DFT results

Task: estimate the scalar-relativistic r2SCAN result for an isolated pair of neutral Hf and Hg atoms (lowest electronic state found, the interaction energy over the bare nuclei's repulsion) (remark: not checked against measurements).
Answer: V(r)/[Z₁Z₂e²/(4πε₀r)] at a separation of 0.45 Å 0.0413, V(r)/[Z₁Z₂e²/(4πε₀r)] at a separation of 0.5 Å 0.0323, V(r)/[Z₁Z₂e²/(4πε₀r)] at a separation of 0.6 Å 0.0197, V(r)/[Z₁Z₂e²/(4πε₀r)] at a separation of 0.7 Å 0.0126, V(r)/[Z₁Z₂e²/(4πε₀r)] at a separation of 0.8 Å 0.00830 and V(r)/[Z₁Z₂e²/(4πε₀r)] at a separation of 0.9 Å 0.00555